aluminium nitride, Ca_Al-H_i complex, charge +1, spin 1/2, about C1 symmetry, nucleus: N with 4 Al at 1.85 to 1.90 Å, 2.82 Å from the atom with the most spin by PBEsol on HSE06 geometries -> isotropic ¹⁴N hyperfine coupling a 1.39 MHz, axial ¹⁴N hyperfine coupling b (A∥ = a + 2b) 3.54 MHz, quadrupole coupling eQVzz/h of ¹⁴N 0.19 MHz, net spin on the atom (in its Voronoi cell) 0.066 electrons
zinc blende boron nitride, C_N-C_N complex, charge +1, spin 1/2, about C2v symmetry, nucleus: N with 4 B at 1.51 to 1.59 Å, 2.74 Å from the atom with the most spin, mean of 4 alike by PBEsol on HSE06 geometries -> isotropic ¹⁴N hyperfine coupling a 0.53 MHz, axial ¹⁴N hyperfine coupling b (A∥ = a + 2b) 1.00 MHz, quadrupole coupling eQVzz/h of ¹⁴N 0.38 MHz, net spin on the atom (in its Voronoi cell) 0.015 electrons
gallium mononitride, Fe_Ga-N_i complex, charge +2, spin 2, about C1 symmetry, nucleus: N with 1 N at 1.18 Å, 1 Fe at 1.96 Å and 1 Ga at 2.00 Å, part of the defect, 1.96 Å from the atom with the most spin by r2SCAN on HSE06 geometries (remark: may be spin-contaminated; in a test radical the isotropic part was over 25% off the all-electron value) -> isotropic ¹⁴N hyperfine coupling a 2.42 MHz, axial ¹⁴N hyperfine coupling b (A∥ = a + 2b) -1.41 MHz
β-trisilicon tetranitride, point defect Ag_Si, charge -1, spin 1, about Cs symmetry, nucleus: N with 2 Si at 1.64 to 1.66 Å and 1 Ag at 2.02 Å, 2.02 Å from the atom with the most spin, mean of 2 alike by DD-PBE0 on HSE06 geometries -> isotropic ¹⁴N hyperfine coupling a 6.28 MHz, axial ¹⁴N hyperfine coupling b (A∥ = a + 2b) 2.74 MHz, quadrupole coupling eQVzz/h of ¹⁴N -1.63 MHz, net spin on the atom (in its Voronoi cell) 0.169 electrons